Computed values

crystal; space group; system; method; remark; result
C8H14N2O9Sr; C2/c, no. 15; (110)-oriented surface, half a plane of O termination above HN; r²SCAN+rVV10; -; outward displacement of the outermost O atoms relative to the slab centre 0.39 angstrom
Ag4P2S7; C2/c, no. 15; (110)-oriented surface, S termination above Ag and 2 S, from the bulk band edges; DFT-r2SCAN; -; valence band maximum below the vacuum level 6.01 eV
Al7BN8; Cm, no. 8; Cr_Al, 4b (0.34, 0.24, 0.17); r²SCAN with HSE06 band edges; -; "number of unpaired electrons (q = +3) 0.00; number of unpaired electrons (q = +2) 1; number of unpaired electrons (q = +1) 2; number of unpaired electrons (q = 0) 3; number of unpaired electrons (q = -1) 4"
Ba2NF; R-3m; -; DFT-r2SCAN; -; volume per atom 22.9 Å^3/atom
La4MgCo; F-43m; (110) surface, ending in 2 La (out of 5 La) over Co, 3 La (out of 5 La) and Mg; DFT-r2SCAN; -; electron work function 2.53 eV
magnesium oxide; -; nearest-neighbor V_O–Ti_Mg pair; PBE0; -; "Eb (positive = bound) for (Ti_Mg–V_O)^3+ formed from Ti_Mg^2+ + V_O^1+ -0.94 eV; Eb (positive = bound) for (Ti_Mg–V_O)^2+ formed from Ti_Mg^1+ + V_O^1+ -0.37 eV; Eb (positive = bound) for (Ti_Mg–V_O)^1+ formed from Ti_Mg^1+ + V_O^0 0.25 eV; Eb (positive = bound) for (Ti_Mg–V_O)^0 formed from Ti_Mg^0 + V_O^0 0.59 eV"
Ag2SnTe2S; Cmc2_1, no. 36; Ag_Sn; r²SCAN+rVV10 with HSE06 band edges; further charges may be stable; "number of unpaired electrons (q = 0) 3; number of unpaired electrons (q = -1) 2; number of unpaired electrons (q = -2) 1"
safflorite (cobalt diarsenide); Pnnm, no. 58; (100)-oriented surface, As termination above Co; DFT-r2SCAN; -; outward displacement of the outermost As atoms relative to the slab centre 0.01 angstrom
Ag2HgSiTe4; I-42m, no. 121; (001)-oriented surface, half a plane of Ag termination above 2 Te, from the bulk band edges; DFT-HSE06; -; valence band maximum below the vacuum level 4.97 eV
Ca4GeSe5; I4; (110) surface, ending in CaSe over CaSe, CaSe and CaSe, from the bulk band edges; r²SCAN+rVV10; -; conduction band minimum below the vacuum level 2.34 eV
Lu6Ge4O17; P2/c, no. 13; (10-2)-oriented surface, O termination above half a plane of O and Lu, from the bulk band edges; DFT-HSE06; -; valence band maximum below the vacuum level 7.81 eV
MgNi3C; Pm-3m, no. 221; (111)-oriented surface, half a plane of C termination above MgNi3; DFT-r2SCAN; -; scalar surface stress ½ Tr f (positive if tensile) 2.0 N/m
Cu6NbVTe8; P-42m, no. 111; Gd_Cu, 2g site at (0, 0, 0.25); r²SCAN+rVV10 with HSE06 band edges; further charges may be stable; "number of unpaired non-4f electrons (q = +2) 0.00; number of unpaired non-4f electrons (q = +1) 1"
ordered Mg0.25Cd0.25Zn0.5S; I-42m, no. 121; (102)-oriented surface, MgCdZn2S4 termination above MgCdZn2S4, from the bulk band edges; DFT-HSE06; -; conduction band minimum below the vacuum level 3.63 eV
dizirconium silicide; I4/mcm, no. 140; V_Si^0, Si-rich limit; DFT-r2SCAN; -; energy of formation 3.63 eV
Y2(CN2)3; R-3c; Si on N's site, in equilibrium with the phases into which the crystal would decompose; r²SCAN with HSE06 band edges; further charges may be stable; "defect formation energy at the valence band maximum (q = +3) -0.12 eV; defect formation energy at the valence band maximum (q = +2) 2.27 eV; defect formation energy at the valence band maximum (q = +1) 3.88 eV; defect formation energy at the valence band maximum (q = 0) 6.10 eV; defect formation energy at the valence band maximum (q = -1) 9.27 eV"
lithium indium diphosphate; P2_1, no. 4; (100)-oriented surface, O termination above O, from the bulk band edges; DFT-r2SCAN; -; conduction band minimum below the vacuum level 2.90 eV
Y2S3; Pnma; (001) surface, ending in Y over S; DFT-r2SCAN; -; scalar surface stress ½ Tr f (positive if tensile) -1.2 N/m
CsK2Ho(PO4)2; P-3m1, no. 164; H_i; r²SCAN with HSE06 band edges; 4f levels left out; "(1+/1−) charge transition level above the VBM 4.68 eV; (1+/1−) charge transition level below the CBM 2.12 eV"
silicon; -; nearest-neighbor C_i–C_Si pair; DFT-HSE06; -; "Eb (positive = bound) for (C_Si–C_i)^0 formed from C_Si^0 + C_i^0 1.52 eV; Eb (positive = bound) for (C_Si–C_i)^1- formed from C_Si^0 + C_i^1- 1.42 eV"
Zr(PO4)F; C2/c; Cl on O's site, site 8f at 0.16 0.01 0.41; r²SCAN with HSE06 band edges; -; "(1+/1−) charge transition level above the VBM 4.58 eV; (1+/1−) charge transition level below the CBM 1.56 eV"
MgSb4Se7; P-3m1, no. 164; (0001)-oriented surface, Se termination above Sb and Se, from the bulk band edges; DFT-HSE06; -; conduction band minimum below the vacuum level 4.68 eV
Li5La5Si4N12; P-4b2, no. 117; Mg_Li, Wyckoff 2c, x = 0, y = 0.5, z = 0, in the chemical potential limit that most favors the defect; r²SCAN with HSE06 band edges; further charges may be stable; "defect formation energy at the valence band maximum (q = +1) -2.35 eV; defect formation energy at the valence band maximum (q = 0) 1.13 eV"
lithium hexatitanate; C2/m, no. 12; F_O, 4i site, fractional coordinates 0.16, 0, 0.9, growth regime where this defect forms most readily; r²SCAN with HSE06 band edges; further charges may be stable; formation energy (EF = Eg/2) -0.89 eV